Ag₅Au₃S₄ (space group P1) / r2SCAN meta-GGA / electronic permittivity by r2SCAN: 8.01
Ag₂KPS₄ (space group I-42m) / r2SCAN meta-GGA / electronic permittivity by r2SCAN: 5.46
BeGeN₂ (space group Pca2₁) / r2SCAN meta-GGA / electronic permittivity by r2SCAN: 5.12
LaAuO (space group P4/nmm) / r2SCAN meta-GGA / electronic permittivity by r2SCAN: 12.58